Formula; Symmetry; System; Method; Remark; Result
gaseous SnO(OH)2⁻; -; doublet, anion of: dihydroxooxotin; ωB97X-D3(BJ); -; "ZPVE 0.750 eV; lowest harmonic wavenumber ν̃_min 148 1/cm; harmonic wavenumber of the highest-frequency mode 3870 1/cm"
bare β-Si3N4(10-10); -; "Cl atom (in Cl2Hf; bonded to Hf, and to Si of the surface) of reacted HfCl4 (split into Cl2Hf (on N and Si) and 2 × Cl (on Si)), coverage 0.76 per nm²"; r²SCAN ΔSCF on r²SCAN+rVV10 geometries; "its lab check passed, but had no case like this; other products may be lower"; Cl 2p3/2 XPS peak position on a binding-energy scale zeroed at the adsorbate-free surface's vacuum level and calibrated with one measured line 206.44 eV
SiH3N(C(CH3)(NCH(CH3)2))(CH(CH3)2)/NiSi(111) (Ni/Si-terminated); -; -; rev-vdW-DF2; -; "shortest N-Si distance (adsorbate N, surface Si) 1.93 angstrom; largest C-C bond length inside the adsorbate 1.53 angstrom; longest C–N bond in the adsorbed species 1.50 angstrom; nitrogen–silicon bond length in the adsorbate 1.79 angstrom; longest Si–H bond in the adsorbed species 1.50 angstrom"
(101) face of alpha-cristobalite SiO2 carrying 4.9 hydroxyls per square nanometre as single silanols; -; reacted COF2 (turned into CHF2O2 (with OH from the slab, on Si)), coverage 0.61 per nm²; r²SCAN on r²SCAN+rVV10 geometries; other products may be lower; adsorbate-induced VL shift vs. the surface before adsorption 0.22 eV
gaseous VCl2⁻; -; quintet, anion of: vanadium dichloride; ωB97X-D3(BJ); -; "Hirshfeld charge q(V) -0.10 e; per-atom Cl Hirshfeld charge -0.45 e; Hirshfeld ρs(V) 3.85; Hirshfeld spin density on each chlorine atom 0.07"
Al2 Ti1; #65; titanium on the aluminum site (TiAl), the 2b Al site, with the a axis shorter than b; RPBE + dilute-defect thermodynamics; "not checked against measurements; it's magnetic in only some functionals"; low-temperature effective formation energy at exact stoichiometry 1.05 eV
gas-phase dissociation MgCl(OMe) → MgCl + OCH3; -; -; B2GP-PLYP-D3(BJ)//ωB97X-D3(BJ); not checked against measurements; bond dissociation energy at 0 K 4.03 eV
second intermediate in the aqueous cleavage of the Si-N bond of Si(OSiH3)(NH2)2-NHSiH3 (a cluster model of silicon oxynitride) by acid hydrolysis with H3O⁺; -; "3 further explicit waters, etchant at 1 mol/L, associative path; at this point: adduct"; B3LYP-D4/C-PCM; -; length of the Si–N bond to the leaving group 1.731 angstrom
dimerized Si(100) (2×1) with a single F chemisorbed on every dimer atom; -; recoil ejection of F from the surface, kick along the outward normal to the F atom, which has 1 F-Si bond to the surface and is outermost, 1.18 nm² cell at 0 K; DFT (r2SCAN); this method missed its lab check on differences between elements' cohesive energies; energy cost of removing a neutral fluorine atom with all atomic positions fixed 5.72 eV
Bi at the Cu(111)/bilayer graphene coincidence interface; -; one solute atom per 0.66 nm², matched at 12:13 surface cells, rotated by 16.1°, graphene strained by -1.5% and -1.5%; RPBE+D4; "the same calculation in r2SCAN missed its lab check; an idealized interface, with no sites tried inside the graphene"; ΔW_sep per solute atom (Rice-Wang), solute on the Cu fracture surface, negative for embrittlement -0.53 eV
single adsorbed Cu atom on Cu(111) surface-alloyed with Pb to 25% of the top layer; -; -; RPBE; "not checked against measurements; the added element's arrangement is assumed"; "ΔE_hop, easy direction 0.432 eV; activation energy for adatom exchange with a surface atom 0.767 eV"
a-InGaZnO4 model prepared by cooling at 3 K/ps; -; "O atom (of a hydroxyl; neighbours Zn at 2.13 Å (which has 5 O), In at 2.21 Å (5 O), In at 2.49 Å (6 O); H at 0.970 Å; 0.97 Å from the defect) at interstitial H (charge +1; as a hydroxyl; nearest metals Zn at 2.4 Å, Zn at 2.5 Å, In at 2.6 Å, In at 2.8 Å and Ga at 3.3 Å)"; LAK ΔSCF on r²SCAN geometries; "a learned potential made the glass; without the cell's charged background, about 0.2 eV higher per unit of positive charge"; O 1s BE shift vs. mean O BE of the defect-free film 1.70 eV